{"formula": "triclinic Al4S2Se3Te", "sg": "P1", "xc": "HSE06", "remark": "doubtful: it includes the strain energy of another functional's geometry", "energy of mixing from Al2SSe2 and Al2STe2 in the Imm2 structure [meV/atom]": 9.986}